formula & space group & case & method & cell volume per atom [Å^3/atom] \\
\hline
NbWCo4 & F-43m & - & SevenNet-0 (machine-learned potential) & 12.5 \\
orthorhombic Cd$_{3}$HgSTe$_{3}$ & Imm2 & - & DFT-LDA & 30.4 \\
hexagonal Ga$_{2}$AlAs$_{3}$ & P6$_{3}$mc & - & PET-MAD-S 1.6 (machine-learned potential) & 22.9 \\
monoclinic Co$_{2}$RhO$_{4}$ & Cm & - & PBE+U & 10.9 \\
trigonal RbAgI$_{2}$ & P$\bar{3}$m1 & pressure: 1 GPa & PET-MAD-S 1.6 (machine-learned potential) & 35.6 \\
HfZrW2Mo2 & Imm2 & at 6 GPa & r2SCAN meta-GGA & 17.8 \\
rhombohedral MnSnSe$_{3}$ & R3 & +2% strain applied along the [0001] axis & MACE-MPA-0 (machine-learned potential) & 25.2 \\
Pb2ZrNbO6 & Pmm2 & - & SevenNet-l3i5 (machine-learned potential) & 14.6 \\